Task: estimate the DFT-HSE06 result for SrPbHf2O6 (Pmm2).
Answer: calculated smallest direct gap 4.620 eV